Computed values

According to PBE, cubic Zr4Co7Ge6 [Im-3m] (ε_[001] = -0.5%, uniaxial) has an electronic density of states near the Fermi level (within about 0.4 eV) of 0.532 states/eV per atom, a strain energy per atom of 0.255 meV per atom and a σ (uniaxial, tension positive) of -1.135 GPa.
According to WC, tetragonal Ru2PtNi9 [P4/mmm] has an electronic density of states near the Fermi level (within about 0.4 eV) of 1.633 states/eV per atom, a spin polarization near the Fermi level of -21.83 % and a largest atomic spin magnetic moment of 0.900 Bohr magnetons.